crystal; space group; case; theory; remark; computed largest energy gap near the Fermi level [eV]; computed gap between the highest occupied and lowest unoccupied levels [eV]; total magnetic moment per cell [Bohr magnetons]; max. atomic spin moment ms [Bohr magnetons]
ordered SnGe0.5Si1.5N4; R3m; neutral Sn vacancy (4-fold site), simulation box of 28 atoms; HSE; doubtful: the moment doesn't fit the electron count, so bands are partly filled on this k-mesh; 0.542; 0.000; 1.5; 0.565